crystal & space group & case & theory & result \\
\hline
Cu$_6$ThO$_8$ & Fm$\bar{3}$m, No. 225 & - & r2SCAN+U & magnetization M 0.00 μ_B/atom \\
Ga$_5$Ge$_2$Bi & C2/m, No. 12 & - & r2SCAN & calculated density 5.64 g/cm^3; energy above the lowest-energy combination of other phases 67 meV per atom; cohesive energy (E$_{coh}$) 2.97 eV per atom; density of states at the Fermi level 0.01 per eV per atom \\
MgNb$_2$Ru$_2$Se$_8$ & C2/m, No. 12 & NM calculation & r2SCAN+rVV10 & E$_{form}$ -0.78 eV per atom \\
CaLa$_2$IrO$_6$ & P2$_1$/c, No. 14 & - & r2SCAN & cell volume per atom 13.7 Å³/atom \\